DFT results

According to transition-state theory on PBE0-D3(BJ), the gas-phase reaction Zr(NEt2)(OMe)3 → ZrH(OMe)3 + EtN=CHMe (remark: not checked against measurements; the saddle lies below the separated products) has a log10[k∞(200 °C)/s⁻¹] of -5.4, a log10[k∞(300 °C)/s⁻¹] of -2.2 and a log10[k∞(400 °C)/s⁻¹] of 0.1.

At the transition-state theory on PBE0-D3(BJ) level, the gas-phase reaction Si(iPr)Cl3 → SiHCl3 + propene (remark: not checked against measurements) shows a log10[k∞(200 °C)/s⁻¹] of -23.8, a log10[k∞(300 °C)/s⁻¹] of -17.4 and a log10[k∞(400 °C)/s⁻¹] of -12.9.

According to transition-state theory on CCSD(T)//PBE0-D3(BJ), the gas-phase reaction In(OEt) → In(OH) + C2H4 (remark: not checked against measurements) has a log10[k∞(200 °C)/s⁻¹] of -15.0, a log10[k∞(300 °C)/s⁻¹] of -10.0 and a log10[k∞(400 °C)/s⁻¹] of -6.4.

According to transition-state theory on ωB97M-V//PBE0-D3(BJ), the gas-phase reaction AsH2(OtBu) → AsH + tBuOH (remark: not checked against measurements; the products need a change of spin) has a log10[k∞(200 °C)/s⁻¹] of -9.6, a log10[k∞(300 °C)/s⁻¹] of -5.6 and a log10[k∞(400 °C)/s⁻¹] of -2.7.